Cl_Te (next to 6 Sb) in rhombohedral GST124 (GeSb2Te4) (R3m) (substituted fraction x = 1/28) was studied in rVV10, where its substitutional energy equals -0.8 eV.
Within DFT-HSE06, N substituting for C in RbAgC2 (P4/mmm) (1 in 16) (remark: doubtful: it includes the strain energy of another functional's geometry) is found to have a substitutional energy of -0.3 eV.
S_P (site 3 of 7) in rhombohedral Ga6Al2NP7 (R3m) (substituted fraction x = 1/21) was studied in DFT-HSE06, where its substitutional energy equals 0.3 eV.
As_Se (site 6 of 7) in monoclinic W3MoSSe7 (Pm) (substituted fraction x = 1/14) was studied in DFT-PBEsol (remark: doubtful: it includes the strain energy of another functional's geometry), where its substitutional energy equals 1.5 eV.